{"compound": "W6Al4Ge3Si4", "space_group": "I4/mmm", "method": "r²SCAN", "bulk modulus [GPa]": 199}
{"compound": "ordered LaW0.5Mo0.5O3", "space_group": "P2_1/c", "method": "r²SCAN+U", "bulk modulus [GPa]": 180}
{"compound": "Na2PtCuSn2", "space_group": "P2_1/c", "method": "r²SCAN", "bulk modulus [GPa]": 57}
{"compound": "Sn5Te6", "space_group": "R-3m", "method": "r²SCAN", "bulk modulus [GPa]": 29}
{"compound": "Pb2Ru2O7 pyrochlore", "method": "r²SCAN", "bulk modulus [GPa]": 146}
{"compound": "Ti7CuAl4", "space_group": "Pm", "method": "r²SCAN", "bulk modulus [GPa]": 116}
{"compound": "CoNi3Pt2", "space_group": "Pm", "method": "r²SCAN", "bulk modulus [GPa]": 213}
{"compound": "Be4ThN4", "space_group": "I4_1/amd", "method": "r²SCAN", "bulk modulus [GPa]": 186}
{"compound": "Pd3AuN", "space_group": "Pm-3m", "method": "r²SCAN", "bulk modulus [GPa]": 189}
{"compound": "Ba2CuIrO6", "space_group": "I4/m", "method": "r²SCAN+U", "bulk modulus [GPa]": 126}
{"compound": "ordered Ba1.5Sr0.5Ge", "space_group": "P2_1/m", "method": "GGA-PBEsol", "bulk modulus [GPa]": 26}
{"compound": "IrCd4", "space_group": "Im-3m", "method": "r²SCAN", "bulk modulus [GPa]": 78}
{"compound": "ordered InSb0.25As0.25P0.5", "space_group": "I-42m", "method": "r²SCAN+rVV10", "bulk modulus [GPa]": 61}
{"compound": "Ru2VGe", "space_group": "Fm-3m", "method": "r²SCAN", "bulk modulus [GPa]": 258}
{"compound": "Be2BPN4", "space_group": "I-42m", "method": "r²SCAN", "bulk modulus [GPa]": 280}
{"compound": "Ni2Pd4AgAu3", "space_group": "P4mm", "method": "r²SCAN+rVV10", "bulk modulus [GPa]": 179}